Calculated properties

## Fe3Ir13 (Amm2), neutral Fe-on-Ir antisite (site 3 of 7), 32-atom cell
HSE06 results
density of states within about 0.4 eV of the Fermi level: 0.589 states/eV per atom
spin polarisation near the Fermi level: -0.85 %
net spin moment of the cell: 28.05 μB
largest spin moment on one atom: 3.686 μB

## Mg2V2O7 (P-1), As substituting for O (site 2 of 7), 3.57% As
LAK results
net spin moment of the cell: 3 μB
largest spin moment on one atom: 1.000 μB

## Mo<sub>3</sub>S<sub>2</sub>SeTe<sub>3</sub> (No. 8)
r2SCAN+rVV10 results
mean spacing of the layers: 6.815 Å

## Sr<sub>2</sub>LaCoMnO<sub>7</sub> (No. 107), substitutional nitrogen on the oxygen site (N<sub>O</sub>) (next to 1 Co and 1 Mn), sublattice concentration 1/28
PBEsol results
lattice constant a: 3.803 Å
lattice constant c: 19.77 Å
mean distance from the doped site to its 2 nearest neighbours: 1.855 Å
change in volume per atom: 0.388 %

## Zn<sub>6</sub>S<sub>5</sub>Te (No. 5), (100) surface plane, t<sub>film</sub> = 17.4 Å
HSE06 results
mean distance to the nearest neighbour: 2.348 Å
distance between the film's outermost nuclei: 15.94 Å
shortest distance between two atoms: 2.275 Å

## Ir<sub>2</sub>RhPt (No. 123), neutral platinum antisite on the iridium site (Pt<sub>Ir</sub>), calculated in a cell of 32 atoms
r2SCAN+SOC results
density of states within about 0.4 eV of the Fermi level: 1.223 states/eV per atom

## SrMg<sub>2</sub>Ag<sub>2</sub>Sn<sub>2</sub> (No. 166)
r²SCAN results
volume: 24 Å³ per atom

## Ca<sub>2</sub>AsI (No. 166), (11-20) surface plane, t<sub>film</sub> = 4.3 Å
r²SCAN results
theoretical band gap: 1.9 eV

## SrCuPtGe2 (I-4m2)
PBEsol results
formation energy: -0.6 eV per atom

## TaMo<sub>2</sub>C<sub>2</sub> (No. 12)
MACE-MPA-0 (machine-learned potential) results
volume: 12 Å³ per atom

## Fe (No. 225), (001) surface plane, t<sub>film</sub> = 6.8 Å
PET-OMat-S (machine-learned potential) results
surface energy: 2.5 J/m²
experimental value: Fe (Im-3m): mean surface energy = 1.95 J/m² (in ultra high vacuum or helium)

## KAsF<sub>6</sub> (No. 12), (010) surface plane, t<sub>film</sub> = 7.7 Å
HSE06 results
mean distance to the nearest neighbour: 1.848 Å
distance between the film's outermost nuclei: 6.752 Å
shortest distance between two atoms: 1.712 Å